Computed values

A surface Cu atom (bonded to 9 Cu, and to O of the adsorbate; 0.1 Å above the adsorbate-free surface's top heavy atom; one of 2 alike) beside the adsorbed product of the step Cu(acac)2 → Cu(acac)* + acac* on uncovered (111) face of copper (coverage 1.14 per nm²) was studied in PBEsol ΔSCF on r2SCAN+rVV10 geometries (remark: its lab check passed, but had no case like this; the product may have lower forms), where its core-level Cu 2p3/2 binding energy (from the Fermi level, calibrated to one measured line) equals 932.40 eV and its core-level Cu 2p3/2 binding-energy shift (relative to the substrate's own line) equals -0.41 eV.